{"compound": "reaction Al(EtCp)Cl2* → Al(EtCp)Cl* + Cl* on Al/Co-terminated CoAl(110)", "method": "rev-vdW-DF2", "remark": "this method missed its lab check", "barrier height from the adsorbed reactant to the transition state [eV]": 0.08, "apparent activation energy relative to the gas-phase reactant [eV]": -3.16}
{"compound": "the reaction cyclo[CH2CH2CHCHCH2CHCHCH]* + O* → cyclo[CH2CHCHCH2CHCHCHCH]* + OH* on Cu(111)", "method": "optB88-vdW//rev-vdW-DF2", "remark": "the same calculation in rev-vdW-DF2 missed its lab check", "ETS − EIS, with the reactants adsorbed separately as the initial state [eV]": 0.57}
{"compound": "initially bare Si0.5Ge0.5(100), with buckled dimers (p(2×2)), after adsorbing 13.1 Br per nm²", "system": "removal of one surface atom as SiBr3(g), A = 1.23 nm² per surface cell", "method": "RPBE//r²SCAN+rVV10", "remark": "not checked against measurements; a rebuilt layer, which a real surface needn't reach; an upper bound; one random arrangement of the alloy", "minimum removal energy over the sites sampled, any ligands coming from the surface [eV]": 1.19}
{"compound": "gas-phase reaction AgEt → Ag + Et", "method": "a collision-limit estimate on ωB97M-V//PBE0-D3(BJ)", "remark": "not checked against measurements", "log10 k∞ (s⁻¹), upper bound, 200 °C": -1.0, "log10 k∞ (s⁻¹), upper bound, 300 °C": 2.1, "log10 k∞ (s⁻¹), upper bound, 400 °C": 4.2}
{"compound": "amorphous indium gallium zinc oxide with an atomic ratio of In:Ga:Zn = 3:2:1", "system": "Ga atom (bonded to 5 O; to 6 O without the defect; 2.05 Å from the defect) at an O vacancy holding one H (charge +1; as H on metal; the missing O was bonded to 3 In and 1 Ga; nearest metals Ga at 2.1 Å, In at 2.2 Å, In at 2.3 Å, In at 2.6 Å and Zn at 3.6 Å)", "method": "HSE06 on r²SCAN geometries", "remark": "such values missed their lab check; a learned potential made the glass", "⁷¹Ga quadrupolar coupling constant C_Q [MHz]": 11.4}
{"compound": "low-density amorphous InGaZnO4 (4.75 g/cm³)", "system": "Ga atom (bonded to 4 O; 2.72 Å from the defect) at an O vacancy holding one H (charge -1; as H on metal; the missing O was bonded to 2 In and 1 Zn; nearest metals In at 2.1 Å, In at 2.1 Å, Zn at 2.2 Å, Zn at 2.7 Å and Zn at 3.6 Å)", "method": "DFT-r2SCAN", "remark": "such values missed their lab check; a learned potential made the glass; metals trap two of the electrons, and in HSE06 such forms are almost never as stable as charge +1", "⁷¹Ga quadrupolar coupling constant C_Q [MHz]": 14.9, "electric-field-gradient (EFG) asymmetry η": 0.57}
{"compound": "the reaction Ru(acac)* + O* → Ru* + CH3C(O)2CHC(CH3)O* on Ru(10-11)", "system": "acac: acetylacetonate", "method": "harmonic transition-state theory on RPBE//rev-vdW-DF2", "remark": "the saddle is only one stage's, and another may be higher; the barrier may be too low, as DFT didn't follow the whole path; DFT didn't follow the whole path; the saddle is mainly another motion than the bond's breaking", "log10(k_rev/s⁻¹) at 300 °C, per site at unit coverages": 3.7}
{"compound": "polar orthorhombic ZrO2 (space group 29) with cation-site Sc at 6.25% and compensating O vacancies on 1.56% of the O sublattice", "system": "(001) film, equibiaxial strain -3%, one SQS realization, cell contents Zr30Sc2O63", "method": "HSE06 on r²SCAN+rVV10 geometries", "remark": "not checked against measurements", "theoretical energy gap (counting any defect levels) [eV]": 4.88}
{"compound": "isolated Sc⁰–Os⁰ atom pair", "system": "ΔE = E_pair − ΣE_atom, lowest electronic state identified", "method": "scalar-relativistic MP2", "remark": "not checked against measurements; lacks spin-orbit coupling, which matters here; less sure, as one determinant describes the pair poorly", "potential energy of interaction with the atoms 2 Å apart [eV]": -3.131}
{"compound": "coherently strained Rh on Pt(110)", "method": "r²SCAN+rVV10", "ε∥ vs. own fcc (110) (+ tensile, − compressive) [%]": 3.6}
{"compound": "cubic W (wolfram)", "space_group": "Im-3m", "system": "tensile loading in the [111] direction, uniaxial stress state", "method": "DFT-r2SCAN", "volume change at 1% tensile strain [%]": 0.4, "volume change at 2.5% tensile strain [%]": 1.0, "volume change at 5% tensile strain [%]": 2.0, "volume change at 7.5% tensile strain [%]": 3.0, "volume change at 10% tensile strain [%]": 4.0, "volume change at 12.5% tensile strain [%]": 5.1}
{"compound": "diamond cubic Si", "space_group": "Fd-3m", "system": "interstitial C next to interstitial C, charge -1, spin 1/2, about Cs symmetry, nucleus: C with 3 Si at 1.77 to 1.81 Å, part of the defect, 2.66 Å from the atom with the most spin", "method": "r²SCAN on HSE06 geometries", "remark": "in a test radical the isotropic part was over 25% off the all-electron value", "¹³C Fermi contact term a [MHz]": -0.42, "anisotropic ¹³C HFC A_aniso (A∥ = A_iso + 2A_aniso) [MHz]": -0.59}
{"compound": "m-HfO2(-111) with surface chlorine in both bridging (6.9 nm⁻²) and terminal (2.3 nm⁻²) positions", "system": "bis(ethylcyclopentadienyl)ruthenium adsorbed, slab cell with a surface area of 1.31 nm²", "method": "r²SCAN+rVV10", "remark": "includes the strain of a crowded layer", "change in the cell's dipole moment on adsorption (positive if its positive end points outward) [e Å]": 0.09, "ZPE correction to E_ads [eV]": 0.01, "ΔS_ads^harm at 250 °C, 1 bar [J/(mol K)]": -182}
{"compound": "amorphous In-Zn oxide (In:Zn = 1:1)", "system": "O atom (bonded to 3 In and 1 Zn at 1.95 to 2.16 Å), defect-free, quenched sample 3", "method": "r²SCAN with semicore states", "remark": "such values missed their lab check; a learned potential made the glass; the sign means little, as η is near 1", "¹⁷O quadrupolar coupling constant C_Q [MHz]": 1.56}
{"compound": "sublimation Cu2(C12H30N5Si2)2(s) → Cu2(C12H30N5Si2)2(g) (C12H30N5Si2 has SMILES CN(C)C(=N[Si](C)(C)C)N=C([N-][Si](C)(C)C)N(C)C)", "system": "molecular crystal, SG C2/c, 2 f.u./primitive cell", "method": "r²SCAN+rVV10//rev-vdW-DF2", "remark": "the same calculation in rev-vdW-DF2 missed its lab check on differences between like compounds", "electronic energy change on sublimation (no vibrational terms) [kJ/mol]": 186.2, "ΔH_sub(298 K) estimated as ΔE_static − 2RT [kJ/mol]": 181.2}
{"compound": "gaseous NiI(NH2)⁻", "system": "doublet, anion of: amidoiodonickel", "method": "ωB97X-D3(BJ)", "energy of zero-point vibrations [eV]": 0.649, "lowest harmonic frequency [cm-1]": 89, "highest ν_harm [cm-1]": 3641}